Simulation summary

Within DFT (PBEsol), monoclinic Li2InGaSe2Te2 (No. 5) (remark: without LO-TO splitting) is found to have a highest-frequency Γ mode without LO–TO splitting of 351 cm^-1.